Hg1 Mn3 Se1 Te3 (P3m1) was studied in PBEsol+SOC (remark: not the ground state), where its density of states within about 0.2 eV of the Fermi energy equals 0.285 states/eV per atom, its largest on-site spin moment equals 4.394 μB and its largest orbital moment magnitude on any atom equals 0.025 μB.
Ni2 P2 Zr1 (I4/mmm) (+1% biaxial strain in the (100) plane) was studied in MS-B86bl, where its density of states within about 0.2 eV of the Fermi energy equals 0.362 states/eV per atom, its ΔE vs. the undeformed cell equals 2.801 meV per atom and its average in-plane stress (σ_xx + σ_yy)/2 (tensile > 0) equals 3.371 GPa.
Mn2 S3 Te1 Zn2 (Pm) was studied in DFT-PBEsol, where its density of states within about 0.2 eV of the Fermi energy equals 0.213 states/eV per atom and its largest on-site spin moment equals 3.700 μB.
Ir1 Mo1 Rh1 W1 (Pmmm) was studied in DFT-PBEsol, where its density of states within about 0.2 eV of the Fermi energy equals 0.493 states/eV per atom, its average Fermi velocity equals 7.055 10⁵ m/s, its Hill-averaged shear modulus G_H equals 185.8 GPa, its Young's modulus (Voigt–Reuss–Hill average) equals 469.7 GPa, its free-carrier plasma energy averaged over all directions equals 7.174 eV and its (ρλ)_avg over directions equals 7.753 10⁻¹⁶ Ω m².